crystal	space group	case	theory	remark	result
LaIr2Ga2	I4/mmm, no. 139	Sn-for-Ga substitution, 1/10 substitution	SG4	doubtful: it includes the strain energy of another functional's geometry	substitution energy 0.45 eV
Ca2Ni3O8	C2/m, no. 12	(110) slab, thickness t = 5.0 Å	r2SCAN+rVV10	-	ionization energy 5.27 eV